First-principles data

clean TiN(100) surface, MoO2Cl2 adsorbed on a full inhibitor layer of pyrrole (bound by pyrrole → C4H4N* + ½ H2; 3.9 per nm²), less one molecule per cell,, A = 1.78 nm² per cell
functional: optB88-vdW//r²SCAN+rVV10
remark: not checked against measurements
molecular adsorption energy (negative if bound): -3.32 eV

clean W(110) surface, Mo(C6H6)2 adsorbed on a full inhibitor layer of butanethiol (bound by BuSH → C4H9S* + ½ H2; 6.1 per nm²), 1.48 nm² periodic slab, gas held at 10 Pa
functional: transition-state theory on r²SCAN+rVV10
remark: not checked against measurements; a structure isn't fully relaxed; with estimated vibrations
log10 of the equilibrium fractional coverage by the intact molecule, ignoring reactions (250 °C): -8.6

bare Cu(100), reaction [C4H9S]* + Ru(tmm)(CO)3 → [C4H9S]Ru(tmm)(CO)2* + CO (Ru(tmm)(CO)3 = tricarbonyl(trimethylenemethane)ruthenium) at a full inhibitor layer of butanethiol (bound by BuSH → C4H9S* + ½ H2; 5.9 per nm²), 1.01 nm² cell, gas at 10 Pa
functional: transition-state theory on r²SCAN+rVV10
remark: not checked against measurements; from a constrained structure, not a true saddle; the final products' energy is unknown; with estimated vibrations
log10 of the net rate per site in s⁻¹, ignoring competing reactions (150 °C): -73.0
log10 of the net rate per site in s⁻¹, ignoring competing reactions (250 °C): -59.2
log10 of the net rate per site in s⁻¹, ignoring competing reactions (350 °C): -49.8

monoclinic HfO2(-111) hydroxylated to 2.3 OH/nm² at terminal sites and 2.3 OH/nm² at bridging sites, tetrakis(ethylmethylamido)hafnium adsorbed, 1.31 nm² periodic slab, gas held at 10 Pa
functional: transition-state theory on r²SCAN+rVV10
remark: not checked against measurements
log10 of the equilibrium fractional coverage by the intact molecule, ignoring reactions (250 °C): 0.0

amorphous Si3N4 with 4.3 NH2 and 4.3 NH per nm², H2O adsorbed on a full inhibitor layer of octylphosphonic acid (bound by OctPO3H2 + NH2* → PC8H18O3* + NH3; 4.3 per nm²), 1.16 nm² cell
functional: HSE06-D3(BJ)//r²SCAN+rVV10
remark: r2SCAN+rVV10 missed its lab check on layers' densities and losses; one patch of a glass that a learned potential made; the slab has a lower form
molecular adsorption energy (negative if bound): -0.13 eV

low-cristobalite SiO2(101) carrying 4.9 Si-H moieties per nm², reaction Si-H* + RuCp2 → Si-Ru(C5H5)* + CpH (RuCp2 = bis(cyclopentadienyl)ruthenium), A = 1.63 nm² per cell
functional: r²SCAN+rVV10
remark: not checked against measurements
reaction energy (from the separated reactants to the adsorbed products): 1.75 eV
reaction energy (from the separated reactants to the separated products): 2.45 eV
desorption energy of the gaseous product: 0.70 eV

amorphous Al2O3 with 7.2×10¹⁴ OH/cm², reaction [C2H3O2]* + MoO2(acac)2 → acac* + [C2H3O2]MoO2(acac)* (MoO2(acac)2 = bis(acetylacetonato)dioxomolybdenum) at a full inhibitor layer of acetic acid (bound by AcOH + OH* → C2H3O2* + H2O; 5.4 per nm²), less one molecule per cell,, 1.11 nm² periodic slab, gas held at 10 Pa
functional: transition-state theory on optB88-vdW//r²SCAN+rVV10
remark: not checked against measurements; from a constrained structure, not a true saddle; one patch of a glass that a learned potential made; the reference layer relaxed to a lower form; the slab has a lower form; with estimated vibrations
log10 of the rate constant of the reaction from the adsorbed state in s⁻¹ (250 °C): -12.6

silicon (100)-(2×1) surface in which every dimer carries one NH2 group and one hydrogen atom (NH2 always on the same side of the row), reaction [C4H9S]* + Ru(EtCp)2 → EtCp* + [C4H9S]Ru(EtCp) (Ru(EtCp)2 = bis(ethylcyclopentadienyl)ruthenium) at a full inhibitor layer of butanethiol (bound by BuSH + NH2* → C4H9S* + NH3; 3.4 per nm²), less one molecule per cell,, A = 1.18 nm² per cell
functional: rev-vdW-DF2//r²SCAN+rVV10
remark: not checked against measurements
reaction energy (from the separated reactants to the separated products): 2.28 eV

Ru(0001), with a quarter layer of O in hcp hollows (2×2), MoO2Cl2 adsorbed on a full inhibitor layer of (dimethylamino)trimethylsilane (bound by SiMe3(NMe2) → SiC3H9* + C2H6N*; 1.1 per nm²), less one molecule per cell,, 1.76 nm² cell, gas at 10 Pa
functional: transition-state theory on rev-vdW-DF2//r²SCAN+rVV10
remark: not checked against measurements; with estimated vibrations
log10 of the equilibrium fractional coverage by the intact molecule, ignoring reactions (400 °C): 0.0

amorphous Ta2O5 with 4.7 OH per nm², carrying the product of Ru(PhEt)(Et-chd) → RuC8H12* + C8H10* (and then C8H10 leaves to the gas), reaction Ru(Et-chd)* + H2 → RuH(Et-chd·H)*, 1.27 nm² cell, gas at 10 Pa
functional: transition-state theory on rev-vdW-DF2//r²SCAN+rVV10
remark: not checked against measurements; a barrierless path may exist; a lower path may exist; includes a rearrangement of the surface; one patch of a glass that a learned potential made; the precursor's own reaction is doubtful; the slab has a lower form; with estimated vibrations
log10 of the rate constant of the reaction from the adsorbed state in s⁻¹ (250 °C): 5.8

bare copper (111) vs. F- and NH-terminated amorphous Si3N4 (4.3 F and 4.3 NH per nm²), initial uptake of tetrakis(tert-butoxo)hafnium with no inhibitor, precursor supplied at 10 Pa
functional: transition-state theory on optB88-vdW//r²SCAN+rVV10 (no better than guessing on published processes)
remark: r2SCAN+rVV10 missed its lab check on sticking probabilities; first steps on ideal surfaces, not a film's selectivity; one patch of a glass that a learned potential made; the limits are for a further step that takes 1 s or no time; the slab has a lower form; this approach missed its lab check on selectivity
lower limit of log10 of the uptake rate on Cu(111) over that on fluorinated Si3N4 (250 °C): -3.0
lower limit of log10 of the uptake rate on Cu(111) over that on fluorinated Si3N4 (350 °C): -4.2
upper limit of log10 of the uptake rate on Cu(111) over that on fluorinated Si3N4 (250 °C): 0.0
upper limit of log10 of the uptake rate on Cu(111) over that on fluorinated Si3N4 (350 °C): 0.2

Si0.5Ge0.5(100) with OH on each dimer's Si and H on its Ge, on alternate sides of the row, reaction O-H* + Hf(NMe2)4 → O-Hf(NMe2)3* + HNMe2 (Hf(NMe2)4 = tetrakis(dimethylamido)hafnium) at a full inhibitor layer of (dimethylamino)trimethylsilane (bound by SiMe3(NMe2) + H* → SiC3H9* + C2H7N; 3.3 per nm²), less one molecule per cell,, 1.22 nm² periodic slab, gas held at 10 Pa
functional: transition-state theory on ωB97M-V//r²SCAN+rVV10
remark: not checked against measurements; from a constrained structure, not a true saddle; one random arrangement of the alloy; with estimated vibrations
Arrhenius activation energy of the reaction from the adsorbed state (250 °C): 0.27 eV
log10 of the rate constant of the reaction from the adsorbed state in s⁻¹ (250 °C): 6.2
log10 of the reverse rate constant in s⁻¹ (250 °C): 3.5
log10 of the reaction probability per collision (250 °C): -4.7

hydroxylated monoclinic ZrO2(-111), with 4.5 bridging OH per nm², carrying the product of Ru(dmbd)(CO)3 → Ru(dmbd)(CO)2* + CO, reaction Ru(dmbd)(CO)2* + H2 → Ru(dmbd)(CO)2(H2) (which leaves the surface), 1.33 nm² periodic slab, gas held at 10 Pa
functional: transition-state theory on r²SCAN+rVV10
remark: not checked against measurements
Arrhenius activation energy of the reaction from the adsorbed state (250 °C): 0.79 eV
log10 of the prefactor of the reaction from the adsorbed state in s⁻¹ (250 °C): 13.7
log10 of the rate constant of the reaction from the adsorbed state in s⁻¹ (250 °C): 6.2
log10 of the reverse rate constant in s⁻¹ (250 °C): 9.4
Arrhenius activation energy of desorption of the gaseous product (250 °C): 0.58 eV
log10 of the prefactor of desorption of the gaseous product in s⁻¹ (250 °C): 17.7

(0001) surface of wurtzite CoO bearing 5.7 bridging OH groups per square nanometre, representing cobalt native oxide, tricarbonyl(trimethylenemethane)ruthenium adsorbed on a full inhibitor layer of 3-hexyne (bound by hexyne + H* → C6H11*; 2.8 per nm²), less one molecule per cell,, A = 1.40 nm² per cell
functional: r²SCAN+rVV10
shortest distance from the molecule's O to the surface's H: 2.21 Å
height of the precursor's Ru above the undisturbed layer's top heavy atom: -0.5 Å
net Bader charge of the adsorbed molecule: -0.03 e

clean Mo(110) surface, reaction Si(NCO)4 → Si(NCO)3* + NCO* at a full inhibitor layer of aniline (bound by aniline → C6H6N* + ½ H2; 2.6 per nm²), 1.54 nm² periodic slab, gas held at 10 Pa
functional: transition-state theory on optB88-vdW//r²SCAN+rVV10
remark: not checked against measurements; an unconfirmed saddle; the product can fall back, so it assumes a further step that takes 1 s; with estimated vibrations
log10 of the net rate per site in s⁻¹, ignoring competing reactions (150 °C): -23.2
log10 of the net rate per site in s⁻¹, ignoring competing reactions (250 °C): -22.6
log10 of the net rate per site in s⁻¹, ignoring competing reactions (350 °C): -22.1

clean (001) surface of C54-TiSi2, reaction C4H9S* + H2O → BuSH + OH* at a full inhibitor layer of butanethiol (bound by BuSH → C4H9S* + H*; 5.1 per nm²), 1.57 nm² periodic slab, gas held at 10 Pa
functional: transition-state theory on r²SCAN+rVV10
remark: this method missed its lab check on layers' densities and losses; a higher saddle may lie on the way; the slab has a lower form
Arrhenius activation energy of the reaction from the adsorbed state (250 °C): 0.33 eV
log10 of the prefactor of the reaction from the adsorbed state in s⁻¹ (250 °C): 11.2
log10 of the rate constant of the reaction from the adsorbed state in s⁻¹ (250 °C): 8.0
log10 of the reverse rate constant in s⁻¹ (250 °C): 10.1
log10 of the reaction probability per collision (250 °C): -5.9